Q: What does LDA give for Zr₃GaN (110) (space group Cmcm, no. 63) (6.4 Å film) (remark: doubtful: it includes the strain energy of another functional's geometry)?
A: The specific surface energy is 2.3 J/m².

Q: What does optPBE-vdW give for a neutral nickel vacancy (VNi) (next to 4 Fe and 8 Ni) in FePd₂Ni₅ (space group I4/mmm, no. 139) (32-atom cell, from the pure elements) (remark: doubtful: it includes the strain energy of another functional's geometry)?
A: The defect formation energy is 1.5 eV.

Q: What does r2SCAN+rVV10 give for a bismuth-on-vanadium substitution (Bi_{V}) (9-fold site) in SrV₃O₇ (space group Pmmn, no. 59) (1 in 12) (remark: doubtful: the cell's symmetry or starting geometry may have kept it from a lower structure)?
A: The substitution energy is 5.1 eV.

Q: What does r2SCAN give for AgCu₄Al₃ (space group P3m1, no. 156)?
A: The density of states N(E) averaged over approximately EF ± 0.2 eV is 0.274 states/eV per atom.